Relaxed structures from a DFT study of P on Ge's site in SiGe (F-43m); an ordered alloy

They can include metastable forms, forms that only their symmetry keeps from distorting, and reference structures, such as a clean host or a free molecule. Many lattices were held, and may come from another functional. Learned potentials proposed many of the starting structures, and made any amorphous part.

A supercell with the defect (31 Ge, 1 P and 32 Si atoms, charge +1), relaxed in r2SCAN:
64
Lattice="-0.0001 0 -11.0936 11.0935 0 0.0001 0 -11.0935 0" pbc="T T T"
Ge 2.768 -8.315 -11.072
Ge 8.327 -2.78 -11.076
Ge 5.546 0 -11.089
Si 1.39 -9.717 -9.704
Si 6.943 -9.699 -9.703
Si 4.17 -6.937 -9.704
Si 9.733 -6.913 -9.728
Si 1.364 -4.188 -9.73
Si 6.926 -4.159 -9.708
Si 4.152 -1.397 -9.704
Si 9.706 -1.379 -9.708
Ge 0.021 -8.315 -8.325
Ge 5.552 -8.325 -8.315
Ge 2.768 -5.568 -8.326
Ge 8.331 -5.53 -8.331
Ge 5.547 -2.773 -8.319
Ge 11.076 -2.784 -8.332
Ge 2.778 -0.006 -8.315
Ge 8.32 -0.001 -8.318
Si 4.162 -9.709 -6.931
Si 9.701 -9.7 -6.941
Si 1.39 -6.937 -6.924
Si 6.943 -6.937 -6.941
Si 4.152 -4.155 -6.941
Si 9.705 -4.159 -6.929
Si 1.39 -1.397 -6.942
Si 6.931 -1.384 -6.934
Ge 2.778 -8.325 -5.541
Ge 8.32 -8.321 -5.546
Ge 5.546 -5.551 -5.547
Ge 0 -5.547 -5.548
Ge 2.775 -2.773 -5.546
Ge 8.318 -2.772 -5.548
Ge 0.004 0 -5.547
Ge 5.548 -0.001 -5.545
Si 1.39 -9.699 -4.15
Si 6.931 -9.706 -4.162
Si 9.706 -6.932 -4.167
Si 1.385 -4.159 -4.168
Si 6.937 -4.153 -4.157
Si 4.159 -1.384 -4.163
Si 9.7 -1.39 -4.157
Si 4.152 -6.937 -4.15
Ge 8.318 -11.092 -2.775
Ge 5.547 -8.321 -2.773
Ge 11.076 -8.309 -2.762
Ge 8.327 -5.564 -2.766
Ge 2.762 -5.529 -2.763
Ge 0.017 -2.78 -2.767
Ge 5.546 -2.771 -2.775
Ge 2.775 0 -2.774
Si 4.153 -9.699 -1.392
Si 9.705 -9.712 -1.388
Si 1.365 -6.912 -1.36
Si 6.926 -6.932 -1.387
Si 4.165 -4.158 -1.389
Si 9.727 -4.18 -1.367
Si 1.385 -1.379 -1.388
Si 6.936 -1.39 -1.394
Ge 8.331 -8.309 -0.017
Ge 5.546 -5.547 0
P 11.089 -5.543 -0.004
Ge 2.762 -2.784 -0.018
Ge 0 0.001 0

A supercell with the defect (31 Ge, 1 P and 32 Si atoms, charge +1), relaxed in PBEsol:
64
Lattice="-0.0001 0 -11.0936 11.0935 0 0.0001 0 -11.0935 0" pbc="T T T"
Ge 2.768 -8.315 -11.073
Ge 8.327 -2.78 -11.076
Ge 5.546 0 -11.089
Si 1.389 -9.717 -9.704
Si 6.943 -9.699 -9.703
Si 4.17 -6.936 -9.704
Si 9.734 -6.911 -9.729
Si 1.363 -4.189 -9.73
Si 6.925 -4.159 -9.708
Si 4.151 -1.397 -9.703
Si 9.706 -1.379 -9.708
Ge 0.021 -8.315 -8.325
Ge 5.552 -8.325 -8.315
Ge 2.768 -5.568 -8.326
Ge 8.331 -5.53 -8.331
Ge 5.548 -2.773 -8.318
Ge 11.076 -2.785 -8.332
Ge 2.778 -0.006 -8.315
Ge 8.32 -0.001 -8.318
Si 4.162 -9.709 -6.931
Si 9.701 -9.699 -6.941
Si 1.389 -6.936 -6.923
Si 6.944 -6.937 -6.942
Si 4.152 -4.154 -6.941
Si 9.705 -4.158 -6.928
Si 1.39 -1.397 -6.942
Si 6.931 -1.384 -6.934
Ge 2.778 -8.325 -5.541
Ge 8.32 -8.322 -5.546
Ge 5.546 -5.551 -5.547
Ge 0 -5.547 -5.548
Ge 2.775 -2.773 -5.546
Ge 8.318 -2.772 -5.548
Ge 0.005 0 -5.547
Ge 5.548 -0.001 -5.545
Si 6.931 -9.707 -4.163
Si 9.706 -6.932 -4.168
Si 1.385 -4.159 -4.168
Si 6.937 -4.153 -4.157
Si 4.16 -1.384 -4.163
Si 9.7 -1.39 -4.157
Si 1.39 -9.698 -4.15
Si 4.151 -6.937 -4.15
Ge 8.318 -11.092 -2.775
Ge 5.548 -8.322 -2.774
Ge 11.077 -8.308 -2.762
Ge 8.327 -5.564 -2.766
Ge 2.762 -5.53 -2.762
Ge 0.018 -2.78 -2.766
Ge 5.546 -2.772 -2.775
Ge 2.775 -0.001 -2.774
Si 4.152 -9.699 -1.393
Si 9.705 -9.712 -1.388
Si 1.363 -6.91 -1.359
Si 6.926 -6.932 -1.388
Si 4.165 -4.158 -1.388
Si 9.727 -4.18 -1.366
Si 1.386 -1.379 -1.388
Si 6.937 -1.39 -1.394
Ge 8.331 -8.309 -0.017
Ge 5.546 -5.547 0.001
P 11.088 -5.542 -0.005
Ge 2.762 -2.785 -0.017
Ge 0 0.001 0

A supercell with the defect (31 Ge, 1 P and 32 Si atoms, charge +1), relaxed in RPBE:
64
Lattice="-0.0001 0 -11.0936 11.0935 0 0.0001 0 -11.0935 0" pbc="T T T"
Ge 2.767 -8.314 -11.073
Ge 8.327 -2.78 -11.076
Ge 5.546 0.001 -11.089
Si 1.389 -9.717 -9.704
Si 6.944 -9.698 -9.704
Si 4.17 -6.936 -9.704
Si 9.737 -6.908 -9.733
Si 1.36 -4.191 -9.733
Si 6.926 -4.16 -9.708
Si 4.151 -1.398 -9.704
Si 9.706 -1.379 -9.708
Ge 0.02 -8.314 -8.326
Ge 5.552 -8.325 -8.315
Ge 2.767 -5.567 -8.326
Ge 8.332 -5.53 -8.332
Ge 5.547 -2.773 -8.319
Ge 11.076 -2.785 -8.332
Ge 2.778 -0.005 -8.315
Ge 8.319 -0.001 -8.318
Si 4.162 -9.709 -6.931
Si 9.701 -9.699 -6.942
Si 1.389 -6.936 -6.924
Si 6.944 -6.937 -6.942
Si 4.152 -4.155 -6.942
Si 9.705 -4.159 -6.928
Si 1.39 -1.398 -6.942
Si 6.931 -1.385 -6.934
Ge 2.778 -8.325 -5.541
Ge 8.32 -8.322 -5.546
Ge 5.546 -5.551 -5.547
Ge 0 -5.547 -5.548
Ge 2.775 -2.773 -5.546
Ge 8.318 -2.772 -5.548
Ge 0.004 0.001 -5.547
Ge 5.548 -0.001 -5.545
Si 6.931 -9.707 -4.162
Si 9.706 -6.932 -4.167
Si 1.385 -4.16 -4.168
Si 6.937 -4.154 -4.156
Si 4.16 -1.385 -4.162
Si 9.7 -1.391 -4.156
Si 1.39 -9.698 -4.149
Si 4.151 -6.937 -4.149
Ge 5.547 -8.322 -2.774
Ge 11.077 -8.308 -2.761
Ge 8.328 -5.564 -2.766
Ge 2.761 -5.53 -2.762
Ge 0.017 -2.78 -2.766
Ge 5.546 -2.772 -2.775
Ge 2.775 -0.001 -2.774
Ge 8.318 0.001 -2.775
Si 4.152 -9.699 -1.392
Si 9.705 -9.712 -1.388
Si 1.361 -6.907 -1.356
Si 6.926 -6.932 -1.387
Si 4.165 -4.159 -1.388
Si 9.73 -4.182 -1.364
Si 1.386 -1.379 -1.388
Si 6.937 -1.391 -1.393
Ge 8.332 -8.308 -0.017
Ge 5.546 -5.547 0.001
P 11.088 -5.541 -0.005
Ge 2.761 -2.785 -0.017
Ge 0 0.001 0.001
